Simulation summary

Compound; Space group; Case; Functional; Result
tetragonal Al2InSc2N5; No. 139; +2% uniaxial strain along [001]; PBEsol; "energy relative to the unstrained structure 3.323 meV atom⁻¹; uniaxial tensile stress (negative in compression) 5.024 GPa"
orthorhombic Mo2W5; No. 69; +3% biaxial strain in the (001) plane; PET-OMat-S (machine-learned potential); "energy relative to the unstrained structure 40.27 meV atom⁻¹; average in-plane stress (tensile positive) 12.64 GPa"